Simulation summary

Task: estimate the DFT-r2SCAN result for a Pt2As(11-21) slab in #194.
Answer: surface energy 1.12 J/m²

Task: estimate the r2SCAN+U result for NiAlO(AsO4) in #15.
Answer: shear modulus 85 GPa and Young's modulus 212 GPa

Q: What does r2SCANh give for Pb16Zr3Ti12TeO48 in #107?
A: The formation energy is -2.47 eV per atom.

Task: estimate the DFT-r2SCAN result for La3CrRu9Rh2As36 in P-3 (remark: the magnetic order is undecided).
Answer: magnetic moment 0.06 μB per atom

Task: estimate the DFT-r2SCAN result for Ni3RhAs4Se4 in #1.
Answer: largest atomic moment 0.61 μB, magnetisation 0.00 T, size of the spin polarisation at Fermi level 0.00 % and lead of parallel spins over the best other order -8 meV per magnetic atom

Q: What does r2SCAN+rVV10 give for an Y2Sc2O(001) slab in #123?
A: The surface energy is 1.32 J/m².

Q: What does r2SCAN+rVV10 give for VO2Cl in Ima2?
A: The volume is 15.6 Å³ per atom.

Q: What does an estimate of Eu²⁺'s light (r2SCAN+U ΔSCF and a learned potential's force constants, scaled to measurement) give for BaSrHfSnO6 in #216?
A: The estimated energy of Eu²⁺'s 5d-4f emission is 3.44 eV.

Task: estimate the DFT-r2SCAN result for a Hf2Hg3N(0001) slab in #164.
Answer: work function 4.21 eV

Task: estimate the DFT-r2SCAN result for MnIn14TcO24 in #2.
Answer: shear modulus 63 GPa and Young's modulus 168 GPa

Q: What does DFT-r2SCAN give for Ta5C3N in #8?
A: The shear modulus is 187 GPa and the Young's modulus is 466 GPa.

Task: estimate the DFT-HSE06 result for corundum-type In2O3 in R-3c.
Answer: theoretical least direct gap 2.74 eV and theoretical band gap with spin-orbit coupling 2.74 eV
As measured, it has a band gap of 3.0 eV (corundum type, approximate). As measured, In2O3 (Ia-3) has a band gap of 2.6 eV.

Task: estimate the DFT-r2SCAN result for Nb4W2AuHg in Pmma.
Answer: shear modulus 54 GPa and Young's modulus 149 GPa

Task: estimate the DFT-HSE06 result for Na2Ca(O2)2 in #122.
Answer: theoretical least direct gap 4.36 eV, density 2.62 g/cm³ and energy above competing phases 14 meV/atom

Q: What does DFT-r2SCAN give for AgAuSc2O4 in Pmmn?
A: The formation energy is -2.48 eV per atom.

Q: What does r2SCAN+rVV10 give for MgZn2TeSe2 in #119?
A: The volume is 25.5 Å³ per atom.

Task: estimate the DFT-r2SCAN result for a Sc6Zr2N7(100) slab in #225.
Answer: surface energy 1.44 J/m²

Task: estimate the HSE06+D3 result for PbInI3 in #148.
Answer: formation energy -0.53 eV per atom

Q: What does the study of a defect (r2SCAN+rVV10, against HSE06's band edges, with one trapped carrier's self-interaction removed) give for As_Se in Zn3BeSe4 in #121?
A: The defect's formation energy in mid-gap, under the growth that favours it is 0.34 eV.

Q: What does r2SCAN+rVV10 give for K2Si4O9 in P-421m?
A: The mean surface energy of the equilibrium shape is 0.22 J/m², the share of the equilibrium shape on its main form of face is 94 % and the flatness of the equilibrium shape is 1.

Task: estimate the DFT-r2SCAN result for Zr16PbC8BiTe6 in #38.
Answer: shear modulus 88 GPa and Young's modulus 218 GPa

Q: What does DFT-r2SCAN give for a BaBeO2(110) slab in #122?
A: The ionization energy is 3.60 eV.

Q: What does DFT-r2SCAN give for LiIr2O4 in #10?
A: The density is 9.58 g/cm³, the energy above competing phases is 198 meV/atom, the cohesive energy is 4.86 eV/atom and the states at Fermi level is 0.26 per eV per atom.

Q: What does r2SCAN+rVV10 give for RbSiF5 in Cm?
A: The volume is 18.6 Å³ per atom.